DFT results

RPBE on rescaled r2SCAN geometries run on Mo2C (Pbcn, No. 60), H_i diffusion (remark: not checked against measurements) finished: migration energy for three-dimensional diffusion excluding zero-point energy = 1.01 eV, ZPE-corrected 3D migration barrier (ZPE from r2SCAN) = 1.07 eV
rev-vdW-DF2 run on surface reaction CH2NH2(a) → CH2(a) + NH2(a) on ZrSi2(021) terminated by Si (cell with c < a < b) finished: breaking C-N bond distance at the TS = 2.08 Å, ν‡ (magnitude of the imaginary frequency, fixed slab) = 522 1/cm, net Bader charge on the adsorbate in the activated complex = -1.01 e, ZPE correction to the forward barrier = -0.13 eV
ωB97X-D3(BJ) run on gas-phase reaction CuI + SiH3 → Cu + SiH3I finished: length of the newly formed Si–I bond in the second product = 2.42 Å, Mayer bond order between the newly bonded Si and I atoms in the second product = 1.14, Si Hirshfeld charge (product 2) = 0.28 e
a collision-limit estimate on ωB97M-V//PBE0-D3(BJ) run on gas-phase reaction CoCp(cod) → Co(cod) + Cp, cod: 1,5-cyclooctadiene (remark: not checked against measurements; unsure, as CCSD(T) disagrees; spin-contaminated) finished: log10 of an upper bound on the high-pressure rate constant in s⁻¹ at 200 °C = -21.3, log10 of an upper bound on the high-pressure rate constant in s⁻¹ at 300 °C = -14.0, log10 of an upper bound on the high-pressure rate constant in s⁻¹ at 400 °C = -8.8
PBE0-D3(BJ) run on gaseous BiH2(SH) finished: central-atom-to-ligand Bi-H distance = 1.789 Å, central-atom-to-ligand Bi-S distance = 2.521 Å, IAO net atomic charge on the central bismuth atom = 0.47 e, Bader partial charge on the Bi centre = 0.95 e
rev-vdW-DF2 on r2SCAN+rVV10 geometries run on Li adatom on a free-standing 1T-PtSe2 monolayer with a nearest-neighbour Se divacancy across the layer, one vacancy in the top and one in the bottom face (remark: the same calculation in r2SCAN+rVV10 missed its lab check) finished: maximum binding energy over all sites, relative to the free atom (positive = bound) = 2.86 eV, lowest-energy-site energy with respect to an adatom on the pristine monolayer = -0.85 eV
r2SCAN+rVV10 run on Pt(MeCp)Me3 adsorbed on bare Ir(111), coverage 0.98 per nm², intact (remark: this method missed its lab check) finished: E_ads (negative for stable adsorption) = -1.43 eV
transition-state theory on rev-vdW-DF2//r2SCAN+rVV10 run on clean molybdenum (110) surface, reaction Ru(tmm)(CO)3 → C7H5O3Ru* + H* (by C-H scission; Ru(tmm)(CO)3 = tricarbonyl(trimethylenemethane)ruthenium) at a full inhibitor layer of acetic acid (bound by AcOH → C2H3O* + O* + ½ H2; 3.9 per nm²), 1.54 nm² periodic slab, gas held at 10 Pa (remark: not checked against measurements; an unconfirmed saddle; the inhibitors move aside, over an unknown barrier; with estimated vibrations) finished: Arrhenius activation energy at 250 °C, relative to the adsorbed state = 0.32 eV, log10 k_fwd (k_fwd in s⁻¹, adsorbed reactant) at 250 °C = 7.5, log10 of the backward rate constant (s⁻¹) at 250 °C = 10.4, decadic logarithm of the reaction probability per incident molecule at 250 °C = -7.4
DFT (r2SCAN) run on amorphous 2:1:2 indium-gallium-zinc oxide, O atom (neighbours In at 2.05 Å (which has 4 O), Zn at 2.06 Å (4 O), In at 2.16 Å (5 O), In at 2.38 Å (6 O); 2.68 Å from the defect) at interstitial H (charge 0; as H on metal; nearest metals Zn at 1.7 Å, Ga at 3.0 Å, Zn at 3.4 Å, In at 3.4 Å and In at 3.5 Å) (remark: a learned potential made the glass; the structure isn't a minimum in HSE06; this form is never the stable one in HSE06) finished: Fermi contact coupling A_iso of ¹⁷O = -33.9 MHz, smallest-magnitude principal value of the ¹⁷O hyperfine tensor = -19.6 MHz, ¹⁷O HFC tensor principal value of intermediate magnitude = -19.7 MHz, ¹⁷O hyperfine principal value (largest in magnitude) = -62.5 MHz
transition-state theory on r2SCAN+rVV10 run on hydrogen-terminated silicon (110) surface with one H atom on each topmost Si, reaction Si-H* + SiH4 → Si-SiH3* + H2, 1.25 nm² periodic slab, gas held at 10 Pa (remark: this method missed its lab check on sticking probabilities; a lower path may exist) finished: lg(r_net / s⁻¹) per site, competing pathways excluded, T = 150 °C = -26.3, lg(r_net / s⁻¹) per site, competing pathways excluded, T = 250 °C = -20.8, lg(r_net / s⁻¹) per site, competing pathways excluded, T = 350 °C = -17.0, lg(r_net / s⁻¹) per site, competing pathways excluded, T = 450 °C = -14.2
r2SCAN on HSE06 geometries run on hexagonal La2O3 (P-3m1), interstitial H next to interstitial H, charge -1, spin 1/2, about C2 symmetry, nucleus: La with 7 O at 2.35 to 2.87 Å and 1 H at 2.66 Å, 4.78 Å from the atom with the most spin, mean of 2 alike (remark: this charge is never the stable one; the isotropic part lacks core polarization) finished: ¹³⁹La isotropic hyperfine coupling constant = 25.1 MHz, lanthanum-139 axial hyperfine parameter b (with A∥ = a + 2b) = 3.52 MHz
r2SCAN + Landauer transport run on carbon incorporated interstitially at the asymmetric Σ75 (3 -4 0)/(2 -11 10) interface between CsCl-type NiAl grains misoriented by 52.2°, site ranked 2 of 108 by stability with a machine-learned interatomic potential (1 = most stable), 0.81 solute atoms/nm² (remark: this method missed its lab check on pure metals' clean boundaries; may depend on the cell's size; may not be converged) finished: solute contribution to the specific grain boundary resistance = 0.072 fΩ m², RA product = 0.794 fΩ m², mean electron reflectivity seen from the (3 -4 0) grain = 44.8 %, mean electron reflectivity seen from the (2 -11 10) grain = 45.3 %, ballistic Landauer conductance per unit area = 0.5666 ×10¹⁵ S/m²
DFT (r2SCAN) run on Ge (Fd-3m), in tension along [221], other stresses relaxed finished: σ_true (tension, ε = 15%) = 13.4 GPa, σ_true (tension, ε = 17.5%) = 14.1 GPa, σ_true (tension, ε = 20%) = 14.4 GPa, σ_true (tension, ε = 22.5%) = 14.4 GPa, σ_true (tension, ε = 25%) = 14.2 GPa, σ_true (tension, ε = 27.5%) = 10.5 GPa
r2SCAN with spin–orbit coupling run on CaZnPb (P63/mmc, No. 194), r2SCAN lattice parameters and atomic positions finished: ballistic conductance per unit area across the (0001) plane = 0.0522 ×10¹⁵ S/m², ballistic conductance per unit area across the (10-10) plane = 0.0965 ×10¹⁵ S/m², ballistic conductance per unit area across the (11-20) plane = 0.0991 ×10¹⁵ S/m², ballistic conductance per unit area across the (10-11) plane = 0.0900 ×10¹⁵ S/m²
LAK on r2SCAN geometries run on amorphous 10:1:1 indium-gallium-zinc oxide, O atom (bonded to 2 In, 1 Ga and 1 Zn; 2.78 Å from the defect) at an O vacancy holding two H (charge +2; as one H on metal and a hydroxyl; the missing O was bonded to 3 In and 1 Zn; nearest metals In at 1.9 Å, In at 2.3 Å, Zn at 2.6 Å, In at 2.8 Å and In at 3.4 Å) (remark: such values missed their lab check; a learned potential made the glass) finished: C_Q(¹⁷O) = -3.04 MHz
r2SCAN+rVV10 run on TiN(111), with a full layer of O in the places of the next N, and H on one O in three, reaction Ru(tmm)(CO)3 → Ru(tmm)(CO)2* + CO (Ru(tmm)(CO)3 = tricarbonyl(trimethylenemethane)ruthenium) at a full inhibitor layer of trimethoxy(propyl)silane (bound by Si(nPr)(OMe)3 + H* → SiC5H13O2* + CH4O; 1.8 per nm²), 1.62 nm² cell (remark: not checked against measurements; from a constrained structure, not a true saddle) finished: saddle-point energy relative to the isolated reactants = 1.54 eV, activation energy from the adsorbed state = 2.18 eV, inhibitor-induced shift in transition-state energy (inhibited minus uninhibited surface, each at its best site) = 0.45 eV
TASK on r2SCAN geometries run on β-Ga2O3 (C2/m) with W on 4.17% of the Ga sites (1.6×10²¹ cm⁻³), periodic array of neutral dopants, site beside 6 O, at the undoped r2SCAN lattice, site symmetry m, no spin-orbit coupling (remark: the same calculation in HSE06 missed its lab check; other states lie between the host-like edges) finished: calculated change in E_g with doping (host-like valence edge to host-like conduction edge) = 0.144 eV
PBE0-D3(BJ) on r2SCAN+rVV10 geometries run on Si4O5N2 in non-crystalline form, one NH3 molecule, in the limiting constriction of one cell, whose centre lies 2.31 Å from the nearest atom of the undistorted network, shortest contact 1.96 Å for H···O (remark: not checked against measurements; a learned potential made the glass; one of the path's saddles is unconfirmed, so the barrier may be too low) finished: permeation activation energy E_P (maximum along the most favorable pathway through the glass, measured from the free gas) = 0.30 eV, migration barrier from the lowest-energy site to the highest saddle point on the most favorable path through the glass = 1.54 eV
hybrid DFT (HSE06) run on beta-Ga2O3 (C2/m), Cu on Ga's site, on the Ga site with 6 O neighbours at a mean 2.00 Å, net spin 3 μB at charge +1 and 2 μB at charge 0 (remark: such energies were too low in their lab check) finished: classical (Franck-Condon) emission energy for radiative electron capture at charge +1 = 2.63 eV
DFT-PBEsol run on wurtzite GaN (P63mc, No. 186), zinc substitutional on gallium next to a gallium vacancy (Zn_Ga–V_Ga), ground-state configuration along the migration path (remark: the pair may not be bound; a rival form or path lies close; not checked against measurements) finished: lowest principal elastic dipole moment at charge -4 and E_F = E_v (positive sign: defect expands the lattice) = 4.9 eV, intermediate principal value of the elastic dipole tensor (positive = expansive) for charge state -4, Fermi level at the VBM = 4.9 eV, P_1 in the -4 charge state for E_F = E_v (elastic dipole principal values ordered P_1 ≥ P_2 ≥ P_3, positive for dilatation of the crystal) = 14.8 eV
ωB97M-V//ωB97X-D3(BJ) run on gas-phase dissociative electron attachment e⁻ + SnCl2(NEt2) → SnCl(NEt2) + Cl⁻ (remark: not checked against measurements) finished: minimum energy thermochemically required for the reaction at 0 K = -1.31 eV
HSE06 ΔSCF on r2SCAN+rVV10 geometries run on bare alpha-Al2O3 (0001), C atom (in C9H24HfN3; bonded to 3 H and C; 2.9 Å above the adsorbate-free surface's top heavy atom) of the adsorbed product of the step Hf(NEtMe)4 → Hf(NEtMe)3* + NEtMe*, coverage = 0.73/nm2 (remark: its lab check passed, but had no case like this; the product may have lower forms) finished: E_B(C 1s) (adsorbate-free surface E_vac = 0, calibrated to one experimental line) = 288.94 eV
LAK on r2SCAN geometries run on am-InGaZnO4, In atom (bonded to 4 O and 1 H; to 5 O without the defect; 2.00 Å from the defect) at an O vacancy holding one H (charge +1; as H on metal; the missing O was bonded to 3 In and 1 Zn; nearest metals Zn at 1.8 Å, In at 2.1 Å, In at 2.4 Å, In at 2.5 Å and Ga at 3.6 Å) (remark: such values missed their lab check, which had only other elements; a learned potential made the glass; the sign means little, as η is near 1) finished: quadrupole coupling constant C_Q of ¹¹⁵In = -250 MHz
hybrid DFT (HSE06) run on TiCuGe (Pnma, No. 62), after r2SCAN structural relaxation, unit cell with b < a < c finished: a-axis ρ₀λ figure of merit in the constant-mean-free-path approximation = 15.0 ×10⁻¹⁶ Ω m², ρ₀λ product along b (constant mean free path approximation) = 23.3 ×10⁻¹⁶ Ω m², resistivity–mean free path product for transport along c, constant-λ approximation = 25.3 ×10⁻¹⁶ Ω m², ρ_0λ from the directionally averaged conductivity in the constant-mean-free-path approximation = 20.1 ×10⁻¹⁶ Ω m²